Relaxed structures from a DFT study of MgZnO2 (Pmc21) with Ta on 6.25% of the Mg sites (1.3×10²¹ cm⁻³); ordered alloy, periodic array of neutral dopants, at the undoped r2SCAN lattice

They can include metastable forms, forms that only their symmetry keeps from distorting, and reference structures, such as a clean host or a free molecule. Many lattices were held, and may come from another functional.

A doped cell (15 Mg, 32 O, 1 Ta and 16 Zn atoms, net moment 1 μB), relaxed in r2SCAN on the undoped crystal's lattice:
64
Lattice="6.5291 5.614 5.1527 -6.5291 -5.614 5.1527 6.5291 -5.614 -5.1527" pbc="T T T"
Zn 8.147 -3.767 -2.589
Zn 4.868 -3.762 -2.508
O 3.253 -4.706 -1.972
O 6.495 -4.676 -1.926
Zn 1.604 -7.406 -0.038
Mg 3.261 -4.665 0.002
Mg 6.534 -4.691 0.039
Zn 1.78 -1.894 -0.036
Zn 5.011 -1.917 -0.045
Zn 8.142 -1.909 -0.029
Ta -0.069 -10.543 0.105
O 1.606 -9.287 0.522
O 3.456 -0.96 0.529
O -0.024 -6.467 0.574
O 3.238 -6.516 0.594
O 4.908 -3.789 0.607
O 8.148 -3.784 0.607
O 1.644 -3.73 0.601
O 9.69 -0.954 0.602
O 6.556 -0.917 0.59
O 1.018 -0.487 1.123
Mg -0.015 -6.561 2.538
Zn -1.64 -3.709 2.545
Mg 3.181 -0.977 2.493
Mg -3.25 -6.551 2.591
Mg 3.214 -6.599 2.558
Zn 1.621 -3.768 2.603
Zn 4.828 -3.721 2.567
Zn 8.213 -3.699 2.573
Mg 9.814 -0.97 2.553
Mg 6.512 -0.947 2.551
Zn 4.862 1.815 2.564
Zn 8.138 1.842 2.583
Mg 0.054 -0.987 2.755
O -1.623 -7.498 3.112
O 1.582 -7.501 3.13
O 4.867 -1.859 3.142
O 8.149 -1.839 3.144
O -3.268 -4.684 3.187
O -0.024 -4.703 3.16
O 3.263 -4.729 3.185
O -1.624 -1.859 3.22
O 3.221 0.873 3.162
O 6.514 0.909 3.185
O 6.545 -4.69 3.268
O 1.669 -1.951 3.297
Mg -0.002 -4.665 5.136
Zn 4.889 -1.779 5.107
Mg 3.278 0.991 5.136
Mg 6.503 1.039 5.15
Zn 4.98 3.954 5.11
Mg -3.26 -4.684 5.161
Mg 3.23 -4.726 5.155
Zn -1.654 -1.888 5.219
Zn 1.66 -1.881 5.252
O -1.634 -3.78 5.726
O 4.928 -3.748 5.703
O 4.88 1.976 5.712
O 1.639 -3.779 5.762
O 0.001 -0.93 5.808
O 3.289 -0.884 5.783
Mg -0.059 -1.026 7.791
O -1.722 -1.936 8.204
O 1.646 -1.869 8.306

A doped cell (15 Mg, 32 O, 1 Ta and 16 Zn atoms, net moment 1 μB), relaxed in r2SCAN on the undoped crystal's lattice:
64
Lattice="6.5291 5.614 5.1527 -6.5291 -5.614 5.1527 6.5291 -5.614 -5.1527" pbc="T T T"
Mg 3.337 -6.515 -2.615
Zn 4.926 -3.729 -2.429
Zn 8.132 -3.729 -2.429
O 3.311 -4.695 -1.915
O 6.529 -4.707 -1.869
Zn 1.577 -7.462 -0.077
Zn 1.635 -1.872 -0.02
Zn 4.897 -1.87 0.045
Zn 8.161 -1.87 0.045
Mg 3.262 -4.68 0.055
Mg 6.529 -4.706 0.104
O 3.226 -6.576 0.608
O 0 -6.499 0.645
O 1.628 -3.74 0.589
O 3.243 -0.906 0.575
O 6.529 -0.902 0.591
O 9.815 -0.906 0.575
O 0 -0.802 0.564
O 1.601 -9.443 0.698
O 4.899 -3.763 0.651
O 8.16 -3.763 0.651
Mg 3.192 -0.901 2.538
Mg -3.261 -6.585 2.582
Mg 3.261 -6.585 2.582
Mg 0 -6.549 2.611
Zn -1.625 -3.746 2.574
Zn 1.625 -3.746 2.574
Zn 4.887 -3.638 2.626
Zn 8.171 -3.638 2.626
Mg 0 -0.922 2.583
Mg 6.529 -0.929 2.556
Zn 4.85 1.788 2.588
Zn 8.208 1.788 2.588
O 6.529 -5.089 3.08
O -1.614 -1.86 3.133
O 1.614 -1.86 3.133
O 4.832 -1.715 3.099
O 8.226 -1.715 3.099
O -1.624 -7.46 3.203
O 1.624 -7.46 3.203
O -3.272 -4.693 3.169
O 0 -4.678 3.198
O 3.272 -4.693 3.169
O 3.218 0.919 3.238
O 6.529 0.933 3.18
Ta 6.529 -4.464 4.854
Mg -3.247 -4.669 5.132
Mg 3.247 -4.669 5.132
Zn -1.676 -1.89 5.112
Zn 1.676 -1.89 5.112
Zn 4.952 -1.848 5.075
Zn 4.895 3.742 5.133
Mg 0 -4.644 5.161
Mg 3.267 0.934 5.207
Mg 6.529 0.97 5.152
O -1.648 -3.762 5.746
O 1.648 -3.762 5.746
O 0 -1.007 5.697
O 4.901 1.874 5.742
O 3.303 -0.962 5.761
O 4.928 -3.829 5.851
Mg 0 -1.29 7.614
O -1.676 -1.949 8.31
O 1.676 -1.949 8.31

A doped cell (15 Mg, 32 O, 1 Ta and 16 Zn atoms, net moment 1.8 μB), relaxed in r2SCAN on the undoped crystal's lattice:
64
Lattice="6.5291 5.614 5.1527 -6.5291 -5.614 5.1527 6.5291 -5.614 -5.1527" pbc="T T T"
Zn 4.824 -3.707 -2.534
Zn 8.234 -3.707 -2.534
O 6.529 -4.725 -2.151
O 3.249 -4.702 -1.961
Zn 1.653 -7.407 -0.051
Mg 6.529 -4.647 -0.098
Mg 0 -4.666 0.003
Mg 3.275 -4.663 0.012
Zn 1.691 -1.921 -0.036
Zn 4.905 -1.865 0.013
Zn 8.153 -1.865 0.013
Ta 0 -10.285 0.336
O 1.751 -9.335 0.548
O 0 -6.549 0.596
O 3.27 -6.527 0.606
O 1.636 -3.768 0.583
O 4.922 -3.762 0.57
O 8.136 -3.762 0.57
O 3.257 -0.909 0.598
O 6.529 -0.903 0.591
O 9.801 -0.909 0.598
O 0 -1.03 0.684
Mg 0 -6.577 2.57
Mg 3.272 -6.569 2.566
Zn -1.634 -3.757 2.569
Zn 1.634 -3.757 2.569
Zn 4.9 -3.738 2.571
Zn 8.158 -3.738 2.571
Mg 3.259 -0.952 2.569
Mg 9.8 -0.952 2.569
Mg 6.529 -0.944 2.555
Zn 4.917 1.868 2.579
Zn 8.141 1.868 2.579
Mg 0 -1.061 2.671
O 4.899 -1.854 3.133
O 8.159 -1.854 3.133
O -1.64 -7.462 3.166
O 1.64 -7.462 3.166
O -3.272 -4.703 3.15
O 0 -4.705 3.166
O 3.272 -4.703 3.15
O -1.66 -1.886 3.19
O 1.66 -1.886 3.19
O 3.28 0.912 3.192
O 6.529 0.909 3.193
O 6.529 -4.654 3.372
Mg -3.177 -4.68 5.101
Mg 0 -4.655 5.134
Mg 3.177 -4.68 5.101
Zn 4.876 -1.793 5.101
Zn 4.838 3.693 5.117
Zn -1.628 -1.867 5.183
Zn 1.628 -1.867 5.183
Mg 3.255 0.951 5.165
O -1.609 -3.749 5.746
O 1.609 -3.749 5.746
O 4.778 -3.721 5.7
O 4.893 1.846 5.735
O 0 -0.866 5.752
O 3.26 -0.913 5.759
Mg 3.257 -0.955 7.718
Mg 0 -0.902 7.739
O -1.617 -1.847 8.303
O 1.617 -1.846 8.303

A doped cell (15 Mg, 32 O, 1 Ta and 16 Zn atoms), relaxed in r2SCAN on the undoped crystal's lattice:
64
Lattice="6.5291 5.614 5.1527 -6.5291 -5.614 5.1527 6.5291 -5.614 -5.1527" pbc="T T T"
Zn 4.916 -3.711 -2.488
Zn 8.191 -3.725 -2.449
O 3.3 -4.681 -1.999
O 6.53 -4.677 -1.946
Zn 1.769 -1.918 -0.06
Zn 1.669 -7.427 -0.027
Mg 3.263 -4.686 -0.021
Mg 6.546 -4.646 0.042
Zn 4.933 -1.842 -0.013
Zn 8.187 -1.879 0.053
O 1.634 -3.749 0.539
O 0.038 -6.518 0.617
O 3.288 -6.538 0.629
O 4.885 -3.746 0.56
O 3.296 -0.894 0.603
O 6.554 -0.909 0.596
O 9.859 -0.871 0.567
O 0.15 -0.809 0.558
O 1.605 -9.398 0.675
O 8.145 -3.741 0.721
Zn 1.524 -3.714 2.533
Zn 4.692 -3.716 2.499
Mg 9.842 -0.931 2.533
Mg 0.021 -6.554 2.594
Mg 3.287 -6.563 2.608
Zn -1.623 -3.727 2.576
Mg 3.259 -0.958 2.573
Mg 6.566 -0.997 2.555
Mg 0.025 -0.919 2.606
Zn 4.868 1.716 2.551
Zn 8.165 1.836 2.563
Zn 8.066 -3.784 2.793
O -1.632 -7.453 3.143
O 3.091 -4.668 3.141
O 4.901 -1.877 3.141
O -1.596 -1.831 3.128
O 1.628 -1.846 3.141
O 1.643 -7.466 3.204
O -3.205 -4.695 3.164
O -0.029 -4.698 3.191
O 8.236 -1.786 3.166
O 6.544 0.868 3.161
O 3.231 0.866 3.254
O 5.609 -5.243 3.44
Ta 6.536 -4.642 4.96
Mg -3.232 -4.655 5.114
Mg 3.261 -4.634 5.085
Zn -1.635 -1.881 5.12
Zn 1.634 -1.865 5.133
Zn 4.911 -1.701 5.111
Mg 6.537 0.957 5.121
Zn 4.847 3.689 5.081
Mg 0.02 -4.652 5.15
Mg 3.242 0.975 5.236
O -1.626 -3.76 5.722
O 1.659 -3.74 5.735
O 5.016 -3.666 5.666
O -0.004 -0.916 5.739
O 4.923 1.864 5.738
O 3.262 -0.918 5.759
Mg -0.096 -1.163 7.662
Mg 3.25 -0.938 7.721
O -1.705 -2.064 8.29
O 1.611 -1.866 8.287

A doped cell at another concentration (7 Mg, 16 O, 1 Ta and 8 Zn atoms), relaxed in r2SCAN on the undoped crystal's lattice:
32
Lattice="0 -5.614 5.1527 0 5.614 5.1527 -6.5291 0 -5.1527" pbc="T T T"
O -4.888 -1.665 -2.188
Zn -5.059 -2.032 -0.121
Ta -6.324 -4.49 -0.017
Mg -3.335 0.868 0.108
Mg -6.519 1.037 0.052
Zn -4.849 3.751 0.106
O -3.415 -1.029 0.598
O -6.519 -0.782 0.643
O -1.578 1.712 0.595
O -4.897 1.886 0.721
O -4.776 -4.815 1.03
Zn -1.703 -3.707 2.543
Mg -0.017 -0.849 2.498
Mg -3.249 4.786 2.457
Mg -6.525 -1.047 2.559
Mg -3.293 -1.036 2.561
Zn -1.663 1.897 2.639
Zn -4.876 -3.76 2.724
Zn -4.83 2.013 2.745
O -1.586 -1.856 3.099
O -3.246 0.848 3.117
O -1.687 3.767 3.119
O -0.052 0.974 3.242
O -3.206 -4.657 3.315
O -4.907 -1.891 3.251
Zn -1.42 -1.907 5.089
Mg -3.155 0.792 5.079
Zn -1.779 3.745 5.096
O -3.071 -1.089 5.65
O -0.126 4.718 5.643
O -1.678 1.869 5.739
O -0.073 0.835 8.388

A doped cell at another concentration (7 Mg, 16 O, 1 Ta and 8 Zn atoms, net moment 1 μB), relaxed in r2SCAN on the undoped crystal's lattice:
32
Lattice="0 -5.614 5.1527 0 5.614 5.1527 -6.5291 0 -5.1527" pbc="T T T"
Mg -6.491 -0.972 -2.408
O -4.899 -1.941 -1.872
Zn -4.778 3.717 -0.064
Mg -3.285 0.878 -0.024
Zn -4.894 -1.835 0.071
O -1.572 1.791 0.542
O -4.937 -3.723 0.565
O -4.858 1.881 0.606
O -3.321 -0.927 0.657
O -6.504 -0.842 0.656
O -5.509 5.101 1.136
Mg -3.417 4.654 2.428
Zn -1.705 -3.722 2.515
Zn -4.932 -3.783 2.576
Mg -3.236 -0.995 2.598
Zn -4.851 1.88 2.588
Zn -1.688 1.839 2.663
O -1.789 3.706 2.976
O -3.286 -4.72 3.15
O -4.905 -1.894 3.138
O -1.595 -1.91 3.192
O -3.294 0.868 3.193
O -0.048 0.941 3.244
Zn -1.553 3.958 5.068
Ta -0.05 -4.972 5.216
Zn -1.51 -1.863 5.176
Mg -3.249 0.976 5.158
Mg -0.014 1.032 5.205
O -3.098 -0.927 5.624
O -1.648 1.972 5.714
Mg -0.081 -1.03 7.78
O 0 0.91 8.382

A doped cell at another concentration (7 Mg, 16 O, 1 Ta and 8 Zn atoms, net moment 2 μB), relaxed in r2SCAN on the undoped crystal's lattice:
32
Lattice="0 -5.614 5.1527 0 5.614 5.1527 -6.5291 0 -5.1527" pbc="T T T"
O -4.864 -1.887 -1.961
Zn -4.88 -1.796 0.011
Mg -3.343 0.933 -0.026
Zn -4.847 3.691 -0.007
O -4.769 -3.708 0.541
O -1.76 1.906 0.541
O -3.239 -0.903 0.619
O -4.935 1.839 0.613
Zn -1.639 -3.768 2.616
Zn -4.874 -3.694 2.595
Mg -3.254 -0.946 2.579
Zn -4.891 1.846 2.616
Zn -1.655 1.92 2.595
Mg -3.275 4.668 2.579
Mg 0 -1.066 2.689
O 0 0.865 3.071
O -3.292 -4.7 3.174
O -1.665 -1.887 3.192
O -4.903 -1.824 3.17
O -3.237 0.914 3.174
O -1.626 3.79 3.17
Mg -3.186 0.933 5.127
Mg 0 0.963 5.086
Zn -1.682 3.691 5.145
Zn -1.649 -1.796 5.164
Ta 0 -4.694 5.523
O -3.291 -0.903 5.772
O 0 -0.879 5.77
O -1.594 1.839 5.765
O 0 4.575 5.863
Mg 0 -0.899 7.76
O 0 0.957 8.543

A doped cell at another concentration (7 Mg, 16 O, 1 Ta and 8 Zn atoms, net moment 2 μB), relaxed in r2SCAN on the undoped crystal's lattice:
32
Lattice="0 -5.614 5.1527 0 5.614 5.1527 -6.5291 0 -5.1527" pbc="T T T"
O -4.896 -1.877 -2.011
Zn -4.889 -1.767 -0.039
Mg -3.304 0.951 -0.01
Zn -4.83 3.684 -0.041
O -4.803 -3.66 0.595
O -3.242 -0.896 0.597
O -4.926 1.83 0.587
O -1.726 1.954 0.595
Zn -1.598 -3.771 2.59
Zn -4.818 -3.721 2.63
Mg -3.252 -0.952 2.556
Mg 0 -1.017 2.553
Zn -4.931 1.843 2.59
Zn -1.711 1.893 2.63
Mg -3.278 4.662 2.556
O 0 0.915 3.029
O -1.633 -1.877 3.141
O -4.883 -1.847 3.139
O -1.647 3.767 3.139
O -3.235 -4.713 3.189
O -3.294 0.901 3.189
Zn -1.64 -1.767 5.114
Mg -3.225 0.951 5.142
Mg 0 0.96 5.06
Zn -1.699 3.684 5.112
Ta 0 -4.666 5.481
O -3.287 -0.896 5.749
O -1.603 1.83 5.74
O 0 4.551 5.702
O 0 -0.877 5.756
Mg 0 -0.959 7.739
O 0 0.871 8.511

A doped cell at another concentration (7 Mg, 16 O, 1 Ta and 8 Zn atoms, net moment 1 μB), relaxed in r2SCAN on the undoped crystal's lattice:
32
Lattice="0 -5.614 5.1527 0 5.614 5.1527 -6.5291 0 -5.1527" pbc="T T T"
O -4.91 -1.683 -2.208
Zn -5.197 -1.948 -0.17
Mg -3.354 0.78 0.046
Zn -4.773 3.753 0.023
O -3.506 -1.112 0.527
O -4.845 1.878 0.646
O -4.891 -4.524 0.934
O -1.638 1.09 0.934
Mg 0 -0.771 2.382
Mg -3.34 -0.933 2.493
Mg -3.189 4.681 2.493
Zn -1.707 -3.583 2.61
Zn -4.822 2.031 2.61
Zn -4.851 -3.801 2.769
Zn -1.678 1.813 2.769
O -1.619 -1.683 2.945
O -4.867 -1.918 3.183
O -1.662 3.696 3.183
O -3.156 -4.717 3.262
O -3.373 0.897 3.262
O 0 0.959 3.33
Zn -1.332 -1.948 4.983
Ta 0 -4.446 5.057
Mg -3.175 0.78 5.198
Zn -1.756 3.753 5.175
Mg 0 1.054 5.266
O 0 4.68 5.515
O -3.023 -1.112 5.68
O -1.684 1.878 5.799
O 0 -0.738 5.883
Mg 0 -1.076 7.772
O 0 0.867 8.338
